{"formula": "Mo2STe3", "sg": "P-6m2", "case": "P3m1 ordering, 12% unlike pairs", "xc": "PET-OMAD-S (machine-learned potential)", "remark": "doubtful: it includes the strain energy of another functional's geometry", "energy relative to the P3m1 order with 22% unlike pairs [meV/atom]": 11.37}